Computed values

Q: What does HSE06 hybrid DFT give for InAu₂Sr in P6₃/mmc, #194?
A: The DOS within ~0.2 eV of E_F is 0.369 states/eV per atom.

Task: estimate the HSE06 hybrid DFT result for a (100)-cut slab of MnWTa₂ (parent-cubic {110} orientation, thickness of about 9 Å, with replacement of the outermost manganese by iron).
Answer: DOS within ~0.2 eV of E_F 0.533 states/eV per atom

Q: What does r2SCAN meta-GGA give for the (100) facet of Au₂Pd₈Te in C2/m, #12 (6.9 Å thin film)?
A: The DOS within ~0.2 eV of E_F is 0.725 states/eV per atom.

Task: estimate the HSEsol result for the (100) surface of TiNb5 in Cmmm (9.2 Å film).
Answer: DOS within ~0.2 eV of E_F 1.045 states/eV per atom

Q: What does GGA-PBEsol give for the (100) facet of CoFeTa₄ in I422, #97 (9.0 Å thin film)?
A: The DOS within ~0.2 eV of E_F is 1.206 states/eV per atom.

Task: estimate the HSE12s result for the (100) surface of PdAu2Sn6 in C2/m (20.2 Å film).
Answer: DOS within ~0.2 eV of E_F 0.392 states/eV per atom

Q: What does HSE06 hybrid DFT give for the (001) facet of Ag₈AuPt₂ in C2/m, #12 (18.3 Å thin film)?
A: The DOS within ~0.2 eV of E_F is 0.240 states/eV per atom.

Q: What does DFT-LDA give for the (100) facet of Mg₃Si₂ in P4₃2₁2, #96 (5.2 Å thin film)?
A: The DOS within ~0.2 eV of E_F is 0.264 states/eV per atom.

Q: What does GGA-PBEsol give for the (100) facet of InPd₂Th₂ in P4/mbm, #127 (15.6 Å thin film)?
A: The DOS within ~0.2 eV of E_F is 0.843 states/eV per atom.

Task: estimate the GGA-PBEsol result for the (101̄0) facet of Ni3Sn-type Pt₃U (9.8 Å thin film).
Answer: DOS within ~0.2 eV of E_F 1.768 states/eV per atom, spin polarisation of the electronic states near the Fermi level 73.97 % and maximum site-projected spin moment 1.534 μB

Task: estimate the HSE06 hybrid DFT result for the (0001) facet of SnPd₂Ti₂ in R3̄m, #166 (4.7 Å thin film).
Answer: DOS within ~0.2 eV of E_F 0.414 states/eV per atom, spin polarisation of the electronic states near the Fermi level 58.20 % and maximum site-projected spin moment 0.723 μB

Task: estimate the HSE06 hybrid DFT result for the (11-20) surface of HfZrAsP in P-3m1 (9.2 Å film).
Answer: DOS within ~0.2 eV of E_F 0.317 states/eV per atom

Q: What does r2SCAN meta-GGA give for the (10-10) surface of Pt3Al2 in P63/mmc (9.3 Å film)?
A: The DOS within ~0.2 eV of E_F is 0.314 states/eV per atom.

Task: estimate the rMS-RPBEl result for the (100) facet of Cr₃Zn₂O₈ in C2/m, #12 (14.2 Å thin film).
Answer: DOS within ~0.2 eV of E_F 0.172 states/eV per atom, spin polarisation of the electronic states near the Fermi level 100 % and maximum site-projected spin moment 2.203 μB

Q: What does r2SCAN meta-GGA give for the (101) facet of Al₃PtRu₂ in P4/mmm, #123 (8.6 Å thin film)?
A: The DOS within ~0.2 eV of E_F is 0.522 states/eV per atom.

Task: estimate the vdW-DF3-opt1 result for the (110) facet of PdRuYLa in F4̄3m, #216 (7.4 Å thin film).
Answer: DOS within ~0.2 eV of E_F 0.639 states/eV per atom

Q: What does rev-vdW-DF2 give for the (001) facet of rock-salt TaC (11.1 Å thin film)?
A: The DOS within ~0.2 eV of E_F is 0.342 states/eV per atom.

Q: What does WC give for the (100) facet of GaIn₂Zr in I4/mmm, #139 (8.2 Å thin film)?
A: The DOS within ~0.2 eV of E_F is 0.776 states/eV per atom.

Q: What does optB86b-vdW give for RhTi₂ in I4/mmm, #139?
A: The DOS within ~0.2 eV of E_F is 0.507 states/eV per atom and the mean magnitude of the group velocity on the Fermi surface is 3.892 10⁵ m/s.

Q: What does GGA-PBEsol give for the (100) surface of MgTi2Pt2 in P4/mbm (3.8 Å film)?
A: The DOS within ~0.2 eV of E_F is 1.673 states/eV per atom.

Task: estimate the GGA-PBEsol result for the (010) facet of Sc₆As₅Se in C2/m, #12 (17.2 Å thin film).
Answer: DOS within ~0.2 eV of E_F 0.301 states/eV per atom

Task: estimate the r2SCAN meta-GGA result for the (100) facet of NiSrGe₃ in I4mm, #107 (8.7 Å thin film) (remark: doubtful).
Answer: DOS within ~0.2 eV of E_F 0.409 states/eV per atom

Q: What does r2SCAN meta-GGA give for the (0001) surface of Pt6Ga8Ge in R-3 (10.5 Å film) (remark: doubtful)?
A: The DOS within ~0.2 eV of E_F is 0.281 states/eV per atom.

Q: What does vdW-DF2 give for the (10-10) surface of Y2Fe3Al in P63/mmc (13.4 Å film)?
A: The DOS within ~0.2 eV of E_F is 1.125 states/eV per atom, the spin polarisation of the electronic states near the Fermi level is -32.13 % and the maximum site-projected spin moment is 2.078 μB.

Q: What does DFT-LDA give for K2NiF4-type CoK₂F₄ in I4/mmm, #139?
A: The DOS within ~0.2 eV of E_F is 0.638 states/eV per atom, the spin polarisation of the electronic states near the Fermi level is -97.20 % and the maximum site-projected spin moment is 2.632 μB.

Task: estimate the vdW-DF result for the (100) surface of NbRuAu in Cmcm (4.6 Å film).
Answer: DOS within ~0.2 eV of E_F 0.937 states/eV per atom

Task: estimate the DFT-LDA result for the (100) facet of Co₂CaSiP in I4mm, #107 (5.7 Å thin film).
Answer: DOS within ~0.2 eV of E_F 0.652 states/eV per atom

Q: What does optPBE-vdW give for a (001)-cut slab of Sc₅Si₂Te₂ (thickness ≈ 11 Å, indices referred to the ordered cell, La substituted for the outermost Sc)?
A: The DOS within ~0.2 eV of E_F is 0.967 states/eV per atom.

Q: What does HSE06 hybrid DFT give for the (001) facet of CuTiHf in P4/nmm, #129 (10.6 Å thin film)?
A: The DOS within ~0.2 eV of E_F is 0.916 states/eV per atom.

Q: What does rev-vdW-DF2 give for the (100) facet of NbTa₂TiC₄ in I4̄m2, #119 (4.4 Å thin film) (remark: doubtful)?
A: The DOS within ~0.2 eV of E_F is 0.481 states/eV per atom.

Task: estimate the r2SCAN+D4 result for AlAg₄ in I4/m, #87.
Answer: DOS within ~0.2 eV of E_F 0.270 states/eV per atom

Q: What does TASK give for the (110) facet of Zr₆N₅ in C2/m, #12 (4.6 Å thin film)?
A: The DOS within ~0.2 eV of E_F is 0.531 states/eV per atom.